{"formula": "BeZn4Se4Te", "sg": "R3m", "xc": "MACE-MPA-0+D3(BJ) (machine-learned potential)", "frequency of the lowest Γ-point optical mode (negative values denote imaginary frequencies) [cm^-1]": 35.12}
{"formula": "MnFePtNi₅", "sg": "Amm2", "xc": "MACE-MPA-0 (machine-learned potential)", "frequency of the lowest Γ-point optical mode (negative values denote imaginary frequencies) [cm^-1]": 121.0}
{"formula": "HfTi₃C₃Si", "sg": "R3m", "xc": "MACE-MPA-0 (machine-learned potential)", "frequency of the lowest Γ-point optical mode (negative values denote imaginary frequencies) [cm^-1]": 114.9}
{"formula": "TiVSi", "sg": "P4/nmm", "xc": "PBEsol", "frequency of the lowest Γ-point optical mode (negative values denote imaginary frequencies) [cm^-1]": 164.6}
{"formula": "ScPt₅As", "sg": "P4/mmm", "xc": "HISS", "frequency of the lowest Γ-point optical mode (negative values denote imaginary frequencies) [cm^-1]": 84.08}
{"formula": "Sc4GeSe3", "sg": "Cmmm", "xc": "HISS", "frequency of the lowest Γ-point optical mode (negative values denote imaginary frequencies) [cm^-1]": 97.10}
{"formula": "LaIrGaSi", "sg": "Cmcm", "xc": "r2SCAN", "frequency of the lowest Γ-point optical mode (negative values denote imaginary frequencies) [cm^-1]": 55.71}
{"formula": "La3Ru2Si3", "sg": "C2/m", "xc": "PET-OMat-S (machine-learned potential)", "frequency of the lowest Γ-point optical mode (negative values denote imaginary frequencies) [cm^-1]": -78.25}
{"formula": "K₂Li₂HfS₄", "sg": "C2/m", "xc": "PET-OMAD-S+D3(BJ) (machine-learned potential)", "frequency of the lowest Γ-point optical mode (negative values denote imaginary frequencies) [cm^-1]": 84.33}
{"formula": "MgAgZn2Te4", "sg": "Ama2", "xc": "PET-OMat-S (machine-learned potential)", "frequency of the lowest Γ-point optical mode (negative values denote imaginary frequencies) [cm^-1]": 28.31}
{"formula": "B₆Bi", "sg": "R3̄m", "xc": "PET-OMAD-S (machine-learned potential)", "frequency of the lowest Γ-point optical mode (negative values denote imaginary frequencies) [cm^-1]": 115.9}
{"formula": "BaCaTiSe₄", "sg": "P2₁/m", "xc": "SevenNet-0 (machine-learned potential)", "frequency of the lowest Γ-point optical mode (negative values denote imaginary frequencies) [cm^-1]": -38.44}
{"formula": "Mg₃HgN₂O", "sg": "P4/mmm", "xc": "HSE06", "frequency of the lowest Γ-point optical mode (negative values denote imaginary frequencies) [cm^-1]": 107.9}
{"formula": "carbon disulfide (CS₂)", "sg": "Pnma", "xc": "r²SCAN+D3(BJ)", "frequency of the lowest Γ-point optical mode (negative values denote imaginary frequencies) [cm^-1]": 22.85}
{"formula": "Mg₂AlSi₂", "sg": "Immm", "xc": "MACE-MPA-0 (machine-learned potential)", "frequency of the lowest Γ-point optical mode (negative values denote imaginary frequencies) [cm^-1]": 119.4}
{"formula": "VTaCoSi₂", "sg": "I4̄m2", "xc": "SevenNet-0 (machine-learned potential)", "frequency of the lowest Γ-point optical mode (negative values denote imaginary frequencies) [cm^-1]": -157.0}
{"formula": "Cs2N3Cl", "sg": "P4/mbm", "xc": "SevenNet-0 (machine-learned potential)", "frequency of the lowest Γ-point optical mode (negative values denote imaginary frequencies) [cm^-1]": 31.12}
{"formula": "Sr₄Zn₃Si", "sg": "Pmm2", "xc": "PET-MAD-S 1.6 (machine-learned potential)", "frequency of the lowest Γ-point optical mode (negative values denote imaginary frequencies) [cm^-1]": 53.27}
{"formula": "Al₄SiGeS₁₀", "sg": "P1", "xc": "PET-OMat-S (machine-learned potential)", "frequency of the lowest Γ-point optical mode (negative values denote imaginary frequencies) [cm^-1]": 49.69}
{"formula": "AgNaIn₂Se₄", "sg": "I4̄2m", "xc": "PBEsol", "frequency of the lowest Γ-point optical mode (negative values denote imaginary frequencies) [cm^-1]": 33.09}
{"formula": "Sc3Pd2Zn3Ga", "sg": "P-6", "xc": "MACE-MPA-0 (machine-learned potential)", "frequency of the lowest Γ-point optical mode (negative values denote imaginary frequencies) [cm^-1]": 86.87}
{"formula": "Hf₂BiAs", "sg": "R3̄m", "xc": "HSE06", "frequency of the lowest Γ-point optical mode (negative values denote imaginary frequencies) [cm^-1]": 90.30}
{"formula": "plutonium (Pu)", "sg": "Fddd", "case": "(010) plane strained biaxially by +3.6%, remaining dimensions unchanged", "xc": "PBEsol", "frequency of the lowest Γ-point optical mode (negative values denote imaginary frequencies) [cm^-1]": 121.1}
{"formula": "Co2NiIrAl4", "sg": "Pmm2", "xc": "r2SCAN", "remark": "doubtful", "frequency of the lowest Γ-point optical mode (negative values denote imaginary frequencies) [cm^-1]": 96.45}